Simulation summary

We ran PBEsol0 on the barium lanthanum oxide Ba2La2O5 (No. 14) and found that its theoretical direct band gap is 5.964 eV and its median photon energy hν for optical transitions is 10.36 eV.
We ran PET-OMat-S (machine-learned potential) on intermetallic Rh6Pt (No. 12) (-0.8% [010] uniaxial strain) and found that its volume per atom is 14.2 Å^3/atom.
We ran r2SCAN on intermetallic PtPdAgIn (No. 47) and found that its a-axis lattice constant is 3.828 Å, its b-axis length is 4.151 Å, its length of lattice vector c is 4.200 Å, its density is 13.04 g cm⁻³ and its nearest-neighbor distance averaged over all atoms is 2.823 Å.
We ran PBEsol on the gold indium antimonide Au2InSb (No. 123) and found that its ΔEf is -0.11 eV per atom.
When C6H14N4O6 (No. 14) ((100) in-plane biaxial strain of +4.5%, no out-of-plane cell relaxation) is calculated with r2SCAN+D3(BJ), the elastic strain energy is 4.365 meV/atom and the average in-plane normal stress (+ tensile, − compressive) is 1.485 GPa.
When Ga2SeS (Cm) (-1% uniaxial strain along [100]) is calculated with vdW-DF2, the theoretical E_gap is 1.20 eV.
We ran r2SCAN on Pb2ZnGe2O7 (P-421m) (at 3 GPa) and found that its a-axis lattice constant is 8.126 Å, its length of lattice vector c is 5.350 Å, its density is 6.929 g cm⁻³, its nearest-neighbor distance averaged over all atoms is 1.861 Å, its shortest bond length from O to its first coordination sphere is 1.723 Å and its d_max from O to its first coordination shell is 1.942 Å.
We ran HSE06 on LiTaSe3 (R3c) and found that its ΔEf is -0.88 eV per atom.